Compound; Symmetry; System; Functional; Remark; Result
Cs2ZnSnTe4; I-42m, no. 121; -; r2SCAN+rVV10; -; "lattice contribution to the thermal conductivity along a at room temperature (Boltzmann transport, r2SCAN functional) 0.79 W m-1 K-1; κ_L along b at room temperature (r2SCAN, phonon BTE) 0.79 W m-1 K-1; c-axis lattice thermal conductivity at room temperature from the Boltzmann transport equation with r2SCAN 1.92 W m-1 K-1; phonon mean free path at 50% cumulative lattice thermal conductivity at room temperature (BTE, r2SCAN) 12.5 nm; isotopically pure average lattice thermal conductivity at room temperature (r2SCAN, BTE) 1.18 W m-1 K-1; four-phonon (4ph) share of scattering among the phonons responsible for heat transport at room temperature from the Peierls–Boltzmann equation in r2SCAN 10.4 %"
ScAsS4; P-1, no. 2; -; DFT-HSE06; -; "calculated min. direct gap 2.56 eV; theoretical density 2.59 g/cc; E_compound − E_competing phases 92 meV atom⁻¹"
Be2AlAsSe2; Cmc21; -; DFT-HSE06; -; magnetization M 0.00 μB/atom
LiTaOF4; P4/n, no. 85; -; r2SCANh; without LO-TO splitting; maximum zone-center phonon frequency (no LO-TO splitting) 678 cm^-1
Cu3TiTa3O11; C2, no. 5; -; r2SCAN+U; -; formation enthalpy -2.51 eV atom⁻¹
K2Ge2TaNbO10; Pc, no. 7; -; DFT-r2SCAN; -; bulk elastic modulus 67 GPa
MgZn2O3; Cmc2_1, no. 36; temperature: 300; Boltzmann equation in r2SCAN; -; "r²SCAN-calculated mean κ_ph at room temperature 26.5 W m-1 K-1; lowest principal lattice thermal conductivity at room temperature from the phonon Boltzmann equation with r2SCAN force constants 24.40 W m-1 K-1; ratio of κ_L in the most conductive direction to that in the least conductive at room temperature (Boltzmann transport, r²SCAN) 1.24; r2SCAN BTE mode-averaged phonon linewidth normalized by frequency at room temperature 0.96 %; fraction of the phonon thermal conductivity carried by interband tunneling at room temperature (r2SCAN BTE) 0.79 %"
trirutile Cr2WO6; -; -; r2SCAN+U; -; bulk elastic modulus 233 GPa